Simulation summary

We ran LAK on r²SCAN geometries on an O atom (bonded to 2 In and 1 Zn; to 2 In and 2 Zn without the defect; 2.30 Å from the defect) at an O vacancy holding two H (charge +2; as one H on metal and a hydroxyl; the missing O was bonded to 3 In and 1 Zn; nearest metals Zn at 2.1 Å, In at 2.1 Å, In at 2.2 Å, In at 2.7 Å and Zn at 2.8 Å) in indium zinc oxide (amorphous, 1 In per 3 Zn) (remark: such values missed their lab check; a learned potential made the glass; the sign means little, as η is near 1) and found that its oxygen-17 quadrupolar coupling C_Q is 2.46 MHz. When an O atom (bonded to 2 In and 1 Ga at 1.83 to 2.18 Å) in low-density a-InGaZnO₄ (ρ = 5.24 g/cm³) (defect-free, quenched sample 4) is calculated with r²SCAN with semicore states (remark: such values missed their lab check; a learned potential made the glass), the oxygen-17 quadrupolar coupling C_Q is 5.24 MHz. When an O atom (bonded to 3 In; 3.66 Å from the defect) at an O vacancy holding one H (charge -1; as H on metal; the missing O was bonded to 1 In, 1 Ga and 1 Zn; nearest metals Zn at 1.8 Å, In at 1.8 Å, In at 2.8 Å, In at 2.9 Å and Ga at 3.1 Å) in amorphous In-Ga-Zn oxide (In:Ga:Zn = 4:2:3) is calculated with LAK on r²SCAN geometries (remark: such values missed their lab check; a learned potential made the glass; metals trap two of the electrons, and in HSE06 such forms are almost never as stable as charge +1; the sign means little, as η is near 1), the oxygen-17 quadrupolar coupling C_Q is -3.85 MHz. When an O atom (bonded to 2 In and 1 Ga; 3.67 Å from the defect) at an O vacancy (charge +2; the missing O was bonded to 1 In and 2 Ga; nearest metals Ga at 2.1 Å, In at 2.4 Å, Ga at 2.5 Å, Ga at 3.2 Å and Ga at 3.4 Å) in amorphous In-Ga-Zn oxide (In:Ga:Zn = 1:2:1) is calculated with DFT (r2SCAN) (remark: such values missed their lab check; a learned potential made the glass), the oxygen-17 quadrupolar coupling C_Q is 3.78 MHz and the electric field gradient asymmetry parameter is 0.19. When an O atom (neighbours Ga at 1.88 Å (which has 4 O), Ga at 1.90 Å (4 O), Ga at 1.99 Å (5 O); 3.3 Å from the defect) at an O vacancy (charge +2; the missing O was bonded to 1 In, 1 Ga and 1 Zn; nearest metals Zn at 2.4 Å, In at 2.5 Å, Ga at 2.8 Å, Zn at 3.1 Å and Zn at 3.3 Å) in amorphous In-Ga-Zn oxide (In:Ga:Zn = 1:3:2) is calculated with LAK on r²SCAN geometries (remark: such values missed their lab check; a learned potential made the glass), the oxygen-17 quadrupolar coupling C_Q is 4.21 MHz and the electric field gradient asymmetry parameter is 0.28. We ran LAK on r²SCAN geometries on an O atom (bonded to 3 In and 1 Ga at 2.00 to 2.21 Å) in amorphous In-Ga-Zn oxide (In:Ga:Zn = 4:1:1) (defect-free, quenched sample 3) (remark: such values missed their lab check; a learned potential made the glass) and found that its oxygen-17 quadrupolar coupling C_Q is 2.50 MHz.